Calculated properties

Within HSE06 hybrid DFT, La$_2$AsTe (C2/m, No. 12) is found to have a DOS near E$_F$ (about ±0.4 eV) of 0.341 states/eV per atom. Within DFT-LDA, ZrTiPd (Cmcm, No. 63) is found to have a DOS near E$_F$ (about ±0.4 eV) of 0.810 states/eV per atom. C40 VSi$_2$ was studied in r²SCAN+rVV10, where its DOS near E$_F$ (about ±0.4 eV) equals 0.441 states/eV per atom. InGaY$_4$Sb$_6$ (Cm, No. 8) was studied in MS-B86bl, where its DOS near E$_F$ (about ±0.4 eV) equals 0.194 states/eV per atom. BaPtSnSi$_2$ (I4mm, No. 107) was studied in HSE06 hybrid DFT, where its DOS near E$_F$ (about ±0.4 eV) equals 0.287 states/eV per atom, its highest phonon frequency at q = 0 for the cell used in the calculation equals 298.2 cm^-1 and its mixing energy relative to BaPtSn$_3$ and BaPtSi$_3$ in the I4mm structure equals 48.82 meV/atom. TiNiPd$_2$ (P4/mmm, No. 123) was studied in r2SCAN meta-GGA, where its DOS near E$_F$ (about ±0.4 eV) equals 0.767 states/eV per atom, its highest phonon frequency at q = 0 for the cell used in the calculation equals 257.2 cm^-1 and its mixing energy relative to TiNi$_3$ and TiPd$_3$ in the Pm$\bar{3}$m structure equals 39.72 meV/atom. V$_{10}$InGa (C2/m, No. 12) (+1% biaxial strain in the (100) plane) was studied in DFT (PBEsol), where its DOS near E$_F$ (about ±0.4 eV) equals 1.018 states/eV per atom, its energy difference ΔE with respect to the unstrained lattice equals 2.608 meV/atom and its mean in-plane stress (negative in compression) equals 2.826 GPa. Within DFT-LDA, Ru$_4$AlGa$_3$ (Im$\bar{3}$m, No. 229) is found to have a DOS near E$_F$ (about ±0.4 eV) of 0.783 states/eV per atom, a polycrystalline shear modulus in the Voigt-Reuss-Hill approximation of 110.5 GPa, a modulus of elasticity (Hill average) of 288.2 GPa, a highest phonon frequency at q = 0 for the cell used in the calculation of 332.6 cm^-1, a mixing energy relative to RuAl and RuGa in the Pm$\bar{3}$m structure of -3.708 meV/atom and a Poisson's ratio (Voigt–Reuss–Hill average) of 0.304. YVOSe$_2$ (C2/m, No. 12) was studied in AM05+U, where its DOS near E$_F$ (about ±0.4 eV) equals 0.099 states/eV per atom, its DOS spin polarization near E$_F$ equals 64.86 % and its maximum site-projected spin moment equals 1.993 Bohr magnetons. Within r2SCAN meta-GGA, tetragonal FeCo is found to have a DOS near E$_F$ (about ±0.4 eV) of 0.421 states/eV per atom, a DOS spin polarization near E$_F$ of -37.07 %, a highest phonon frequency at q = 0 for the cell used in the calculation of 315.7 cm^-1 and a maximum site-projected spin moment of 3.097 Bohr magnetons. When Fe0.5Co0.5 (alloy) is measured, the ordered moment is 2.9 μB (for Fe, neutron diffraction). Within rVV10, Hf$_4$ZrS$_9$Te (P3m1, No. 156) (+3% uniaxial strain along [11-20], other dimensions held) is found to have a DOS near E$_F$ (about ±0.4 eV) of 0.226 states/eV per atom, an energy difference ΔE with respect to the unstrained lattice of 7.562 meV/atom and a uniaxial stress (tension positive) of 3.425 GPa. HfZrTaCu (I4/mmm, No. 139) was studied in r2SCAN meta-GGA, where its DOS near E$_F$ (about ±0.4 eV) equals 0.869 states/eV per atom and its highest phonon frequency at q = 0 for the cell used in the calculation equals 188.8 cm^-1. Ti$_5$MoN$_6$ (P$\bar{3}$m1, No. 164) was studied in HSE06 hybrid DFT, where its DOS near E$_F$ (about ±0.4 eV) equals 0.373 states/eV per atom. Within r2SCAN meta-GGA, NbW$_2$B$_6$ (R$\bar{3}$m, No. 166) is found to have a DOS near E$_F$ (about ±0.4 eV) of 0.331 states/eV per atom. TaTiN$_2$ (P31m, No. 157) was studied in vdW-DF-cx, where its DOS near E$_F$ (about ±0.4 eV) equals 0.412 states/eV per atom. Ti$_8$CN (Fm$\bar{3}$m, No. 225) was studied in DFT (PBEsol), where its DOS near E$_F$ (about ±0.4 eV) equals 1.175 states/eV per atom, its polycrystalline shear modulus in the Voigt-Reuss-Hill approximation equals 80.71 GPa, its modulus of elasticity (Hill average) equals 208.0 GPa, its highest phonon frequency at q = 0 for the cell used in the calculation equals 629.6 cm^-1, its mixing energy relative to Ti$_4$N and Ti$_4$C in the Pm$\bar{3}$m structure equals -4.705 meV/atom and its Poisson's ratio (Voigt–Reuss–Hill average) equals 0.289. W$_5$AlN$_6$ (P3m1, No. 156) was studied in rMS-RPBEl, where its DOS near E$_F$ (about ±0.4 eV) equals 0.559 states/eV per atom. Within vdW-DF3-opt1, Sc$_4$Ir (P$\bar{1}$, No. 2) is found to have a DOS near E$_F$ (about ±0.4 eV) of 1.115 states/eV per atom. Within HISS+SOC, WNbS$_2$Se$_2$ (Cm, No. 8) is found to have a DOS near E$_F$ (about ±0.4 eV) of 0.322 states/eV per atom. Ti$_2$Ta$_3$VC$_4$ (C2, No. 5) was studied in HSE06 hybrid DFT, where its DOS near E$_F$ (about ±0.4 eV) equals 0.328 states/eV per atom, its highest phonon frequency at q = 0 for the cell used in the calculation equals 785.3 cm^-1 and its mixing energy relative to TiTa$_2$C$_2$ and TiV$_2$C$_2$ in the Immm structure equals 21.04 meV/atom. Within r²SCAN+rVV10, Sc$_2$NbPt$_6$Ni$_3$ (C2/m, No. 12) is found to have a DOS near E$_F$ (about ±0.4 eV) of 0.471 states/eV per atom and a mixing energy relative to ScPt$_2$Ni and NbPt$_2$Ni in the P4/mmm structure of -66.29 meV/atom. Zr6CN5 (P4/mmm) was studied in HISS, where its DOS near E$_F$ (about ±0.4 eV) equals 0.245 states/eV per atom. MnGaGe (Fmmm, No. 69) was studied in HSE06 hybrid DFT, where its DOS near E$_F$ (about ±0.4 eV) equals 0.298 states/eV per atom, its DOS spin polarization near E$_F$ equals -18.77 % and its maximum site-projected spin moment equals 4.024 Bohr magnetons. When MnGaGe (Cu2Sb type, P4/nmm) is measured, the ordered moment is 1.66 μB (for Mn, M(I) site). Within DFT (PBEsol), MgIn$_2$ (Cmmm, No. 65) is found to have a DOS near E$_F$ (about ±0.4 eV) of 0.407 states/eV per atom, a highest phonon frequency at q = 0 for the cell used in the calculation of 233.4 cm^-1, a polarization-averaged intraband plasma energy of 9.580 eV and a direction-averaged ρλ of 7.789 10⁻¹⁶ Ω m².